First-principles data

| Formula | Symmetry | System | Functional | Result |
|---|---|---|---|---|
| Mo2Cr3Fe | R-3m | pressure: 12 GPa | r2SCAN meta-GGA | lattice constant a 4.632 Å; lattice constant c 11.72 Å; density 9.231 g/cm³; mean distance to the nearest neighbour 2.460 Å; shortest distance from Cr to its first shell of neighbours 2.316 Å; longest distance from Cr to its first shell of neighbours 2.368 Å |
| Ta2Nb2CN | P3m1 | +2% equibiaxial strain in (0001) | r2SCAN meta-GGA | lattice constant a 3.179 Å; lattice constant c 9.655 Å; density 11.28 g/cm³; mean distance to the nearest neighbour 2.193 Å; shortest distance from Ta to its first shell of neighbours 2.173 Å; longest distance from Ta to its first shell of neighbours 2.200 Å |
| HfSb2 | I4/mcm | - | r2SCAN meta-GGA | lattice constant a 6.812 Å; lattice constant c 6.177 Å; density 9.780 g/cm³; mean distance to the nearest neighbour 2.904 Å |
| Hf2CrIn | Cmmm | - | r2SCAN meta-GGA | lattice constant a 4.696 Å; lattice constant b 4.697 Å; lattice constant c 6.881 Å; density 11.46 g/cm³; mean distance to the nearest neighbour 2.846 Å; mean distance from Cr to its 8 nearest neighbours 2.774 Å |